{"compound": "HBr adsorbed on low-cristobalite SiO₂(101) with a surface OCH₃ density of 4.9 nm⁻²", "system": "not dissociated, surface concentration 0.61E14 cm-2", "method": "HSE06-D3//r2SCAN+rVV10", "remark": "not checked against measurements; distant slab atoms move, so it may depend on the cell's size; at best metastable, as a reacted form is lower in r2SCAN+rVV10", "adsorbate binding energy Eb (more negative = stronger binding) [eV]": -0.36}
{"compound": "CH3 adsorbed on Si-terminated tetragonal WSi2(112) precovered with 4.8 CH3 per nm²", "system": "slab cell with a surface area of 1.24 nm²", "method": "r2SCAN+rVV10//rev-vdW-DF2", "remark": "the same calculation in rev-vdW-DF2 missed its lab check on clean surfaces", "adsorption energy ΔE_ads (exothermic negative) [eV]": -1.36, "adsorption energy penalty vs. the clean surface (positive = weaker binding) [eV]": 1.50}
{"compound": "MoF₅(ads) on Mo₃Si(110) with Si termination and a precoverage of 8.9 Si/nm²", "system": "slab cell with a surface area of 1.35 nm²", "method": "RPBE//rev-vdW-DF2", "remark": "the same calculation in rev-vdW-DF2 missed its lab check on clean surfaces", "adsorption energy ΔE_ads (exothermic negative) [eV]": -0.76}
{"compound": "Ta(NMe2)5 adsorbed on Ge(100)-(2×1), with one H on each dimer atom", "system": "not dissociated, surface concentration 0.78E14 cm-2", "method": "ωB97M-V//r2SCAN+rVV10", "remark": "not checked against measurements; at best metastable, as a reacted form is lower in r2SCAN+rVV10", "adsorbate binding energy Eb (more negative = stronger binding) [eV]": -1.00}
{"compound": "Ir(acac)(CO)₂ adsorbed on Ir(111) precovered with 7.4 O per nm²", "system": "1.61 nm² cell, acac: acetylacetonate", "method": "r2SCAN+rVV10//rev-vdW-DF2", "remark": "the same calculation in rev-vdW-DF2 missed its lab check on clean surfaces", "adsorption energy ΔE_ads (exothermic negative) [eV]": -2.44, "adsorption energy penalty vs. the clean surface (positive = weaker binding) [eV]": 1.13}
{"compound": "SiH₂I₂ on NiSi(111), Ni/Si-terminated, precovered with EtCp at 1.9 nm⁻²", "system": "slab cell with a surface area of 1.54 nm²", "method": "optB88-vdW//rev-vdW-DF2", "remark": "the same calculation in rev-vdW-DF2 missed its lab check on clean surfaces", "adsorption energy ΔE_ads (exothermic negative) [eV]": -0.93}
{"compound": "SiI₂(ads) on NbSi₂(101̄2) with Si termination and a precoverage of 15.6 Si/nm²", "system": "slab cell with a surface area of 1.53 nm²", "method": "rev-vdW-DF2", "remark": "this method missed its lab check on clean surfaces; the surface itself rearranges; the layer rearranges into a lower form than its reference; an adsorbed state may be short-lived; the layer has a lower arrangement that the search missed; the layer is metastable", "adsorption energy ΔE_ads (exothermic negative) [eV]": -2.56}
{"compound": "CH₃(ads) on θ-CuAl₂(001) (Al-term., 6.8 I/nm² preadsorbed)", "system": "slab cell with a surface area of 1.46 nm²", "method": "RPBE//rev-vdW-DF2", "remark": "the same calculation in rev-vdW-DF2 missed its lab check on clean surfaces; the surface itself rearranges", "adsorption energy ΔE_ads (exothermic negative) [eV]": -0.68, "adsorption energy penalty vs. the clean surface (positive = weaker binding) [eV]": 1.27}
{"compound": "Co(iPr-amd)2 adsorbed on Si-terminated CoSi2(111) precovered with 2.0 N(CH3)2 per nm²", "system": "1.49 nm² cell, iPr-amd: N,N'-diisopropylacetamidinate", "method": "RPBE//rev-vdW-DF2", "remark": "the same calculation in rev-vdW-DF2 missed its lab check on clean surfaces; may be bound too weakly, as this method favours another spin", "adsorption energy ΔE_ads (exothermic negative) [eV]": 0.85}
{"compound": "atomic N adsorbed on diamond(111), with one H on each top C atom", "system": "1.14/nm² coverage", "method": "RPBE-D3//r2SCAN+rVV10", "remark": "not checked against measurements; at best metastable, as a reacted form is lower in r2SCAN+rVV10", "adsorbate binding energy Eb (more negative = stronger binding) [eV]": -0.12, "adsorption energy relative to ½ N₂ [eV]": 4.94}
{"compound": "Al(CH₃)₃ adsorbed on Rh(211) with an Cl precoverage of 5.6 nm⁻²", "system": "slab cell with a surface area of 1.07 nm²", "method": "r2SCAN+rVV10//rev-vdW-DF2", "remark": "the same calculation in rev-vdW-DF2 missed its lab check on clean surfaces; a bond is so stretched that an adsorbate may be little more than its pieces; an adsorbed state may be short-lived; it may split as it lands; the slab's lower magnetic state isn't used", "adsorption energy ΔE_ads (exothermic negative) [eV]": -2.30, "adsorption energy penalty vs. the clean surface (positive = weaker binding) [eV]": 0.54}
{"compound": "CHF₃ adsorbate on bixbyite In₂O₃(111) bearing 3.4 bridging F per nm² from fluorination", "system": "not dissociated, surface concentration 0.56E14 cm-2", "method": "RPBE-D3//r2SCAN+rVV10", "remark": "not checked against measurements", "adsorbate binding energy Eb (more negative = stronger binding) [eV]": -0.27}
{"compound": "O₂ adsorbed on hydroxylated α-Al₂O₃(0001), with 5.1 terminal OH and 5.1 bridging OH per nm²", "system": "not dissociated, surface concentration 0.73E14 cm-2", "method": "rev-vdW-DF2//r2SCAN+rVV10", "remark": "not checked against measurements", "adsorbate binding energy Eb (more negative = stronger binding) [eV]": -0.07}
{"compound": "Cr(CO)₆(ads) on bare monoclinic-phase ZrO₂(1̄11)", "system": "not dissociated, surface concentration 0.75E14 cm-2", "method": "HSE06-D3//r2SCAN+rVV10", "remark": "not checked against measurements", "adsorbate binding energy Eb (more negative = stronger binding) [eV]": -1.56}
{"compound": "Hf(NMe2)4 adsorbed on amorphous Si3N4 with 4.3 F and 4.3 NH per nm²", "system": "coverage 0.86 per nm², intact", "method": "rev-vdW-DF2//r2SCAN+rVV10", "remark": "not checked against measurements; one small patch, and a learned potential made the glass; the surface is metastable, as it has a lower form", "adsorbate binding energy Eb (more negative = stronger binding) [eV]": -1.18}
{"compound": "CH₃ on Ru(0001) with 2.9 TMM nm⁻² preadsorbed", "system": "1.02 nm² cell, tmm: trimethylenemethane", "method": "r2SCAN+rVV10//rev-vdW-DF2", "remark": "the same calculation in rev-vdW-DF2 missed its lab check on clean surfaces", "adsorption energy ΔE_ads (exothermic negative) [eV]": -1.82, "adsorption energy penalty vs. the clean surface (positive = weaker binding) [eV]": 0.65}
{"compound": "CO-precovered Mo(110) (10.7 CO per nm²) with adsorbed MoOCl₄", "system": "slab cell with a surface area of 1.12 nm²", "method": "RPBE//rev-vdW-DF2", "remark": "the same calculation in rev-vdW-DF2 missed its lab check on clean surfaces; a pose with a barely broken bond is lower; an adsorbed state may be short-lived; it may split as it lands", "adsorption energy ΔE_ads (exothermic negative) [eV]": 0.15}
{"compound": "CH₂CCH₂/Cl-covered δ-Ni₂Si(100) (b < a < c, Ni-terminated, 1.9 Cl/nm²)", "system": "slab cell with a surface area of 1.05 nm²", "method": "optB88-vdW//rev-vdW-DF2", "remark": "the same calculation in rev-vdW-DF2 missed its lab check on clean surfaces; the layer rearranges into a higher form than its reference, and a lower one may exist", "adsorption energy ΔE_ads (exothermic negative) [eV]": -1.39, "adsorption energy penalty vs. the clean surface (positive = weaker binding) [eV]": 0.24}
{"compound": "AlI3 adsorbed on Al-terminated γ-TiAl(110) precovered with 17.5 Al per nm²", "system": "slab cell with a surface area of 1.37 nm²", "method": "RPBE//rev-vdW-DF2", "remark": "the same calculation in rev-vdW-DF2 missed its lab check on clean surfaces", "adsorption energy ΔE_ads (exothermic negative) [eV]": -0.85}
{"compound": "SiH2(NEt2)2 adsorbed on Si0.5Ge0.5(100), with OH on each dimer's Si and H on its Ge, on alternate sides of the row", "system": "not dissociated, surface concentration 0.41E14 cm-2", "method": "ωB97M-V//r2SCAN+rVV10", "remark": "not checked against measurements; one random arrangement of the alloy", "adsorbate binding energy Eb (more negative = stronger binding) [eV]": -0.90}
{"compound": "HBr on a clean Si(111) slab with a (2×2) adatom–rest-atom structure", "system": "not dissociated, surface concentration 0.65E14 cm-2", "method": "r2SCAN+rVV10", "remark": "this method missed its lab check; at best metastable, as a reacted form is lower in r2SCAN+rVV10", "adsorbate binding energy Eb (more negative = stronger binding) [eV]": -0.43}
{"compound": "Al(CH3CH(CH2)CH3)3 adsorbed on Al/Sc-terminated Al3Sc(111) precovered with 2.0 (MeCp) per nm²", "system": "slab cell with a surface area of 2.03 nm²", "method": "RPBE//rev-vdW-DF2", "remark": "the same calculation in rev-vdW-DF2 missed its lab check on clean surfaces", "adsorption energy ΔE_ads (exothermic negative) [eV]": 1.64}
{"compound": "SiH(NMe2)3 adsorbed on hydroxylated β-Ga2O3(010), with 5.8 terminal OH and 5.8 bridging OH per nm²", "system": "not dissociated, surface concentration 0.73E14 cm-2", "method": "rev-vdW-DF2//r2SCAN+rVV10", "remark": "not checked against measurements", "adsorbate binding energy Eb (more negative = stronger binding) [eV]": -0.86}
{"compound": "MoCl₅ on pristine rutile-type TiO₂(110)", "system": "not dissociated, surface concentration 0.87E14 cm-2", "method": "rev-vdW-DF2//r2SCAN+rVV10", "remark": "not checked against measurements; depends on the slab's thickness; at best metastable, as a reacted form is lower in r2SCAN+rVV10", "adsorbate binding energy Eb (more negative = stronger binding) [eV]": -0.83}